DFT results

DFT-HSE06 predicts that a pair made of N at the O position and Mg at the Si position (NO–MgSi) in low quartz (silicon dioxide) (charge +1, spin 1, about C1 symmetry, nucleus: O with 2 Si at 1.59 to 1.63 Å, 2.79 Å from the atom with the most spin) has an isotropic hyperfine interaction with the oxygen-17 nucleus of -7.87 MHz, an A$_{dip}$(¹⁷O) (A∥ = A$_{iso}$ + 2A_dip) of -2.03 MHz, a ¹⁷O quadrupole coupling constant of -5.73 MHz, an asymmetry of the EFG tensor of 0.11, a Voronoi atomic spin population ρ of 0.022 electrons and a site-projected net spin of s character (PAW sphere) of 0.002 electrons.